Simulation summary

ABW-type RbAlSiO4; r²SCAN; ε_STH − ε_VBM: 3.07 eV; stabilisation energy of the self-trapped hole relative to the delocalised hole: 1.082 eV
BaLa3Sc4O11(OH) (Pm, no. 6); r²SCAN+U, at the ground state's structure; estimated depth of the Ce³⁺ 5d level below the conduction band edge: 0.27 eV
RbBiCl4 (P2/c); r²SCAN+rVV10; calculated density: 3.76 g/cm^3; energy relative to competing phases: 29 meV/atom; cohesive energy: 3.05 eV atom⁻¹
Hf6ON (R-3); r²SCAN (remark: 57% if the elements aren't told apart); area fraction of the dominant facet family in the Wulff shape: 30 %